Computed values

Ni1 Si1, slab model of the (001) surface, ca. 8 Å thick, outermost silicon exchanged for aluminum; GGA-PBE (remark: doubtful); average DOS within approximately ±0.2 eV of the Fermi level: 0.354 states/eV per atom
trigonal Al1 In2 N1 P2 (11-20) (space group P3m1), 5.8 Å thick; RPBE; valence band maximum below the vacuum level: 5.00 eV
tetragonal ordered Sc0.5In0.5N (1 1 0) (space group P4/mmm), 4.6 Å thick; DFT-LDA; valence band maximum below the vacuum level: 4.02 eV
tetragonal Cu1 Ni1 (0 0 1) (space group P4/nmm), 21.1 Å thick; PET-OMat-S (machine-learned potential); E_surf: 1.67 J/m2
In1 N3 Sc1 Y1, slab model of the (010) surface, with a thickness of about 7 Å, orientation given in the ordered crystal's own axes; HSE; computed lowest direct bandgap: 2.493 eV
triclinic Ag3 Ge2 Na1 S6 (space group P1); GGA-PBE (remark: doubtful: the cell and its end members may not have kept one structure); energy of mixing ΔE_mix (reference states: Ag2GeS3 and Na2GeS3, both in space group Cmc21): 3.660 meV atom⁻¹
β-Si3N4 (0001) (space group P63/m), 7.3 Å thick; PBE+D3(BJ); computed band gap Eg: 1.84 eV; vs experiment: bulk Si3N4 (amorphous): band gap = 5.0 eV (298 K)
Ga5AlN6 (space group Cm), neutral Al-on-Ga antisite (site 3 of 5), 24-atom cell; GGA-PBEsol; avg. 1NN radial relaxation around the defect (+ outward, − inward): -0.042 Å; max. displacement of host atoms: 0.046 Å
trigonal N2 Ta1 Ti1 (space group P-3m1), neutral Ti_{Ta}, simulation box of 36 atoms; r2SCAN+SOC; average DOS within approximately ±0.4 eV of the Fermi level: 0.534 states/eV per atom
tetragonal N1 Zr2 (0 0 1) (space group P42/mnm), 6.6 Å thick; PET-MAD-S 1.6 (machine-learned potential); E_surf: 2.34 J/m2
orthorhombic Fe6 Ir2 Ni3 Ru1 (space group Cmmm); r²SCAN (remark: doubtful: it includes the strain energy of another functional's geometry); formation energy: 0.01 eV per atom
In6Se5S (space group Cm), sheet, 1 layer; PBE+D3(BJ); formation energy: -0.43 eV per atom
In6 S5 Te1, 2D sheet; GGA-PBEsol (remark: doubtful); electron affinity (EA): 4.25 eV
orthorhombic Ge3 Pb1 (space group Cmcm); r²SCAN; crystal density: 6.499 g cm⁻³; average nearest-neighbor distance ⟨dNN⟩: 2.519 Å; unit cell dimension a: 8.507 Å; unit-cell edge length b: 12.11 Å; lattice constant c: 4.217 Å; Pb–neighbour distance averaged over the 4 closest atoms: 2.720 Å
monoclinic Al2 Ga1 N3 (space group Cm), neutral v_{N} (site 2 of 6), simulation box of 36 atoms; GGA-PBE; net spin magnetisation per cell: 1 μB; highest spin magnetic moment among all atomic sites: 0.067 μB
monoclinic ordered Hf0.75Zr0.25Se2 (space group C2/m); PET-OMat-S+D3(BJ) (machine-learned potential); formation energy: -1.34 eV per atom